| Crystal | System | Functional | Remark | Surface energy γ [J m-2] |
|---|---|---|---|---|
| CsCl-type TiRu(110) | thickness t = 6.5 Å | DFT (LDA) | doubtful: it includes the strain energy of another functional's geometry | 3.11 |